Calculated properties

Compound  Symmetry  System  Functional  Remark  Result
titanium diboride  P6/mmm, #191  germanium dopant on a titanium site  r2SCAN  -  Bader charge of Ge 0.86 e; magnetic moment of Ge 0 μB; relaxation volume 2.6 Å³; shortest Ge-B distance 2.42 Å; shortest Ge-Ti distance 3.01 Å
amorphous Ga-Zn mixed oxide with a molar Ga-to-Zn ratio of 2:1  -  O atom (bonded to 3 Ga; to 2 Ga and 1 Zn without the defect; 2.98 Å from the defect) at an O vacancy holding two H (charge +2; as one H on metal and a hydroxyl; the missing O was bonded to 2 Ga and 1 Zn; nearest metals Ga at 1.7 Å, Zn at 2.0 Å, Ga at 2.5 Å, Zn at 2.9 Å and Ga at 3.1 Å)  LAK on r2SCAN geometries  such values missed their lab check; a learned potential made the glass; includes a lasting rearrangement of the glass  quadrupole coupling C_Q of ¹⁷O 4.86 MHz
clean Si(111)-2×2 with adatoms  -  neutral S atom on Si's site, 1.54 nm² cell  RPBE//r2SCAN+rVV10  r2SCAN+rVV10 missed its lab check; includes a rearrangement of the surface; the dopant has lost some of that site's bonds  segregation energy from the sixth atomic layer to an adatom's place (negative if favourable) -1.75 eV
MgO2Zn  Pmc2_1, #26  silver at an interstitial site, atomically ordered alloy  HSE06  a lower state may be missing; less sure for a partly filled d or f shell; the host's gap may be too narrow; this method missed its lab check  transition level above valence band (+2/+1) 0.34 eV; transition level below conduction band (+2/+1) 3.53 eV
monoclinic zirconia  P2_1/c, #14  tantalum–gallium defect pair (Ta_{Zr}–Ga_{Zr}), charge -1, spin 1/2, about C1 symmetry, nucleus: Zr with 7 O at 2.06 to 2.33 Å, 3.27 Å from the atom with the most spin  r2SCAN on HSE06 geometries  not checked against measurements  quadrupole coupling eQVzz/h of ⁹¹Zr 19.5 MHz
wurtzite GaN  P63mc  In on Ga's site next to a vacancy of Ga, charge -1, spin 1, about Cs symmetry, nucleus: N with 2 Ga at 1.85 Å and 1 In at 2.04 Å, 3.3 Å from the atom with the most spin  r2SCAN on HSE06 geometries  -  quadrupole coupling eQVzz/h of ¹⁴N -1.13 MHz; net spin on the atom (in its Voronoi cell) 0.150 electrons
free-standing (101) slab of tetragonal (P42/nmc) Hf0.5Zr0.5O2 with 5 cation layers  -  indexed on a 3.6 × 3.6 × 5.2 Å cell, Hf and Zr in alternate planes, with 1 × (3 O replaced by 2 N) on each face per 45 Å² cell  LDA on r2SCAN+rVV10 geometries  not checked against measurements; the bare film is only metastable; it may have no barrier to the lower form; only metastable  energy change from the bare film (per 3 O replaced by 2 N, taking up NH3 and giving off H2O, negative if favorable) 5.014 eV
substitutional N on the O site near the interface of SiO2 on the polar faces of GaN  -  6.0 Å deep in a-SiO2 on N-face GaN (000-1), interface 2, 2 Si neighbours  HSE06  one site in one model  net spin moment (charge state +3) 0.00 μB; length of the N atom's shortest bond, to O (charge state +3) 1.188 Å; intrinsic atomic orbital (IAO) charge of the N atom (charge state +3) -0.15 e
CH2OH/Rh(111) with 1.9 EtCp nm⁻² preadsorbed  -  surface cell area 1.57 nm²  optB88-vdW//rev-vdW-DF2  the same calculation in rev-vdW-DF2 missed its lab check on clean surfaces; the clean surface's cell may differ in width  change in adsorption energy from the clean surface (positive if weaker) 0.09 eV
amorphous Ga-Zn oxide (Ga:Zn = 5:1)  -  Zn atom (bonded to 5 O; to 6 O without the defect; 2.71 Å from the defect) at interstitial H (charge -1; as a hydroxyl; nearest metals Ga at 2.3 Å, Ga at 2.4 Å, Ga at 2.4 Å, Zn at 2.7 Å and Ga at 3.1 Å)  HSE06 on r2SCAN geometries  such values missed their lab check; a learned potential made the glass; metals trap two of the electrons; includes a lasting rearrangement of the glass  quadrupole coupling C_Q of ⁶⁷Zn -14.0 MHz
amorphous Ga-Zn mixed oxide with a molar Ga-to-Zn ratio of 1:2  -  O atom (neighbours Zn at 1.84 Å (which has 3 O), Zn at 1.98 Å (4 O), Zn at 2.00 Å (4 O), Zn at 2.02 Å (4 O); 3.3 Å from the defect) at an O vacancy (charge +2; the missing O was bonded to 4 Zn; nearest metals Zn at 2.4 Å, Zn at 2.5 Å, Zn at 2.7 Å, Zn at 2.8 Å and Zn at 3.2 Å)  LAK ΔSCF on r2SCAN geometries  not checked against measurements; a learned potential made the glass; without the cell's charged background, about 0.2 eV higher per unit of positive charge  core-level O 1s binding-energy shift (relative to its element's mean in the defect-free film) 0.46 eV
the reaction Ir(CH2CHCH2)3* → Ir(CH2CHCH2)2* + CH2CHCH2* on Ir(111) precovered with 3.7 NH per nm²  -  1.61 nm² cell  rev-vdW-DF2  counts from the reactant's rearranged layer; the top may be too high, as its layer is in a higher form than the reactant's; the search may have missed a lower arrangement of the layer; DFT didn't follow the whole path; the saddle is mainly another motion than the bond's breaking  Ir-C distance in the transition state (breaking bond) 2.97 Å; magnitude of the transition state's imaginary frequency (rigid slab) 72 cm-1; net Bader charge on the adsorbate in the transition state -0.02 e; zero-point correction to the forward barrier -0.04 eV
gold  Fm-3m, #225  nitrogen at an interstitial site, most favorable site, N 4-fold coordinated to Au, μ_N referenced to NH3 consumed and H2 formed  r2SCAN  this method missed its lab check on heats of solution  solution energy (without zero-point energy) 4.86 eV; solution energy (with zero-point energy) 4.43 eV
reaction SiCl* → Cl* + Si* on Si-terminated tetragonal WSi2(112) precovered with 14.5 Si per nm²  -  surface cell area 1.24 nm²  harmonic transition-state theory on rev-vdW-DF2  this method missed its lab check on clean surfaces' barriers; the surface itself rearranges; the search may have missed a lower arrangement of the layer  log10 of the backward rate constant in s⁻¹ (300 °C, per site at unit coverages) 3.1
rhombohedral LaAlO3  R-3c  interstitial C  HSE06  -  distance from the C atom to its nearest neighbour, O (charge +4) 1.27 Å; distance from the C atom to its nearest neighbour, O (charge +2) 1.42 Å; distance from the C atom to its nearest neighbour, O (charge 0) 1.28 Å; distance from the C atom to its nearest neighbour, O (charge -1) 1.35 Å; distance from the C atom to its nearest neighbour, O (charge -2) 1.43 Å
gaseous P(SH)3  -  name: tris(sulfanyl)phosphine  G0W0@ωB97X-D3(BJ)//ωB97X-D3(BJ)  not checked against measurements  binding energy of occupied level 8 (counted from the highest, with levels of like energy grouped) 22.8 eV; binding energy of occupied level 9 (counted from the highest, with levels of like energy grouped) 24.7 eV
Ge at the Σ11 (113)[1-10] symmetric tilt grain boundary in bcc Mo  -  one solute atom per 0.99 nm²  PBEsol  only its sign in r2SCAN was checked against measurements  Rice-Wang change in the work of separation per solute atom (negative if embrittling) (solute at its most stable site on either fracture surface) -1.06 eV
amorphous In-Ga oxide (In:Ga = 1:1)  -  O atom (bonded to 1 In and 2 Ga at 1.83 to 2.09 Å), defect-free, quenched sample 8  r2SCAN  such values missed their lab check; a learned potential made the glass  quadrupole coupling C_Q of ¹⁷O 5.75 MHz; field-gradient asymmetry η 0.33
polar orthorhombic hafnium oxide  Pca2_1, #29  tantalum–lanthanum defect pair (Ta_{Hf}–La_{Hf}), charge -1, spin 1/2, about C1 symmetry, nucleus: Ta with 7 O at 1.94 to 2.26 Å, part of the defect and with the most spin  r2SCAN on HSE06 geometries  the electron may be partly the host's own  net spin on the atom (in its Voronoi cell) 0.637 electrons
the gas-phase dissociative ionization e⁻ + NiCl2(tmeda) → NiCl(tmeda) + Cl⁺ + 2 e⁻  -  tmeda: tetramethylethylenediamine  r2SCAN-D4//ωB97X-D3(BJ)  not checked against measurements; the double hybrid and the other functionals disagree  thermochemical threshold energy at 0 K 16.84 eV
monoclinic gallium oxide  -  titanium–indium defect pair (Ti_{Ga}–In_{Ga}), charge +1, on the Ga site with 6 O at 1.94 to 2.07 Å, atom: Ti with 6 O at 1.87 to 2.09 Å, part of the defect  PBEsol ΔSCF on r2SCAN geometries  such values missed their lab check, which had only other elements; less sure, as charge may have moved towards the hole  core-level Ti 2p binding-energy shift (relative to Ti on Ga's site at charge +1) -0.03 eV
N5Ta4  I4/m, #87  vanadium dopant on a tantalum site, element-rich limits at μi = μi(pure element) or where a vacancy formation energy reaches zero, other compounds neglected  optB86b-vdW on r2SCAN geometries  not checked against measurements  solution energy (Ta-rich, V from bulk V) 0.32 eV; solution energy (N-rich, V from bulk V) -2.24 eV
SiO2 on Si0.5Ge0.5(001) strained to Si  -  Si dangling bond (backed by two Si and one Ge, a model of the Pb1 centre) near the interface, 1.0 Å into the Si0.5Ge0.5 from interface 1, total charge 0, reaction: Si-H → H in one of that atom's back bonds  RPBE + transition-state theory with a kT/h prefactor  one path at one site in one model; the same calculation in HSE06 missed its lab check  log10 of the zero-point-corrected forward rate per second (at 125 °C) -9.3; log10 of the zero-point-corrected forward rate per second (at 400 °C) 0.0
monolayer WS2 with an adsorbed Zn_3 cluster  -  not reacted with the substrate  PBEsol  the same calculation in r2SCAN+rVV10 missed its lab check; the heaped form may be barely stable, or a saddle  energy of the heaped or upright form less the flat-lying form 0.65 eV